Ba$_{2}$CuOsO$_{6}$ (#139) | r2SCAN+U | field gradient Vzz (Os): -10.8 ×10²¹ V/m² | field gradient's asymmetry (Os): 0.00 | quadrupole coupling size (Os): 225 MHz | highest NQR line (Os): 112 MHz
AuGaBi$_{3}$ (#46) | r2SCAN+rVV10 | field gradient Vzz (Au): 16.7 ×10²¹ V/m² | field gradient's asymmetry (Au): 0.37 | quadrupole coupling size (Au): 221 MHz | highest NQR line (Au): 113 MHz
ordered Hg$_{0.25}$Zn$_{0.75}$Se (#31) | r2SCAN+rVV10 | field gradient Vzz (Hg): -2.43 ×10²¹ V/m² | field gradient's asymmetry (Hg): 0.12 | quadrupole coupling size (Hg): 22.7 MHz | highest NQR line (Hg): 11.4 MHz
SrMgPt$_{2}$Sn (#119) | r2SCAN | field gradient Vzz (Pt): -20.6 ×10²¹ V/m² | field gradient's asymmetry (Pt): 0.98